| crystal | case | method | remark | N 1s core-level binding energy (CLBE, from the surface's pre-adsorption vacuum level, aligned to one measured peak) [eV] | binding energy offset of the nitrogen 1s photoemission peak from the substrate's own peak [eV] | initial-state component of the N 1s binding energy shift with respect to the substrate line [eV] | final-state component of the N 1s CLS (referenced to the substrate line) [eV] |
|---|---|---|---|---|---|---|---|
| β-Si3N4(0001) with 6.0 NH2 and 6.0 NH per nm² | surface N atom (bonded to H and Si, and to Si of the adsorbate; level with the adsorbate-free surface's top heavy atom) beside the adsorbed product of the step N-H* + N-Si(SiCl3)Cl2* → (N)2Si(SiCl3)Cl* + HCl (earlier: Si2Cl6 binds at N-H and loses Cl as HCl; SiCl3 = trichlorosilyl), coverage 0.67 per nm² | r2SCAN ΔSCF on r2SCAN+rVV10 geometries | its lab check passed, but had no case like this; the product may have lower forms | 401.47 | 1.05 | 0.58 | 0.47 |